1. L21 ScPd2Ga, lead-for-gallium substitution (Pb_Ga), x_Pb = 25%: r²SCAN density of states within about 0.4 eV of the Fermi level 0.479 states/eV per atom
2. Au3In4 (C2/m), neutral native gold interstitial (Au_i), supercell size: 28 atoms: HSE06 density of states within about 0.4 eV of the Fermi level 0.295 states/eV per atom
3. La5Ru2Zn (Fmmm): HSE06 density of states within about 0.4 eV of the Fermi level 0.769 states/eV per atom
4. TiCoSi (P-62m), gold-for-silicon substitution (Au_Si) (next to 6 Co and 3 Ti), 1 out of 9: HSE06 density of states within about 0.4 eV of the Fermi level 0.349 states/eV per atom
5. WCr (Pm-3m): rVV10 density of states within about 0.4 eV of the Fermi level 0.553 states/eV per atom
6. Sr3Ta4O12 (Im-3), neutral Sr vacancy, 38-atom cell: TASK density of states within about 0.4 eV of the Fermi level 0.143 states/eV per atom
7. LaIr3Zn2 (P6/mmm): vdW-DF-C09 density of states within about 0.4 eV of the Fermi level 0.831 states/eV per atom
8. CoNi (I41/amd), Pt substituting for Co, 1 in 16: r2SCAN+rVV10 density of states within about 0.4 eV of the Fermi level 0.834 states/eV per atom, spin polarisation near the Fermi level -67.40 %, net spin moment of the cell 39.59 μB, largest spin moment on one atom 2.004 μB
9. Yb3Pt4 (R-3), gold-for-platinum substitution (Au_Pt) (site 1 of 3), 1 out of 16: SCAN+rVV10 density of states within about 0.4 eV of the Fermi level 0.478 states/eV per atom
10. V2AgS4 (Imm2): r²SCAN density of states within about 0.4 eV of the Fermi level 0.603 states/eV per atom
11. Y4PtGa12 (Im-3m), Si substituting for Ga (12-fold site), 1 in 24: r²SCAN density of states within about 0.4 eV of the Fermi level 0.264 states/eV per atom
12. LaCu4Ga6 (P-6m2), neutral lanthanum on the copper site (La_Cu) (8-fold site), supercell size: 33 atoms: PBEsol density of states within about 0.4 eV of the Fermi level 0.332 states/eV per atom
13. Ag8CuIn5 (P3m1), zinc-for-silver substitution (Zn_Ag) (site 6 of 8), x_Zn = 12.5%: LDA density of states within about 0.4 eV of the Fermi level 0.319 states/eV per atom
14. NbMo2CrN4 (P3m1), fluorine-for-nitrogen substitution (F_N) (next to 6 Mo), 1 out of 16: PBEsol density of states within about 0.4 eV of the Fermi level 0.554 states/eV per atom
15. Ta2WMo2 (Fmm2), neutral molybdenum vacancy (V_Mo) (8-fold site), supercell size: 35 atoms: r²SCAN density of states within about 0.4 eV of the Fermi level 0.669 states/eV per atom
16. Y2Pt (Pnma), nickel-for-platinum substitution (Ni_Pt), 1 out of 8: r2SCAN+SOC density of states within about 0.4 eV of the Fermi level 0.890 states/eV per atom
17. Sn5Ge2Si5 (P3m1), phosphorus-for-silicon substitution (P_Si) (site 5 of 5), 1 out of 15: PBEsol density of states within about 0.4 eV of the Fermi level 0.150 states/eV per atom
18. Ag2In9Pb (Cm), dopants close together: PBEsol density of states within about 0.4 eV of the Fermi level 0.425 states/eV per atom
19. NpAs2 (P4/nmm), neutral As interstitial, 24-atom cell: PBEsol density of states within about 0.4 eV of the Fermi level 1.886 states/eV per atom, spin polarisation near the Fermi level 77.23 %, net spin moment of the cell 25.11 μB, largest spin moment on one atom 2.989 μB
20. AgCuNiSn (Ama2): r2SCAN-L density of states within about 0.4 eV of the Fermi level 0.429 states/eV per atom
21. Z-phase NbCrN: HSE06 density of states within about 0.4 eV of the Fermi level 0.297 states/eV per atom
22. Nb3Mo3AgAl (R3), neutral Ag vacancy, 32-atom cell: PBEsol density of states within about 0.4 eV of the Fermi level 1.003 states/eV per atom
23. ZrIr2Pd (P4/mmm), neutral Ir-on-Zr antisite, 32-atom cell: r2SCAN-L density of states within about 0.4 eV of the Fermi level 0.887 states/eV per atom
24. Ta7W5 (Cmmm), titanium-for-tungsten substitution (Ti_W) (next to 7 Ta and 7 W), 1 out of 10: HSE06 density of states within about 0.4 eV of the Fermi level 0.750 states/eV per atom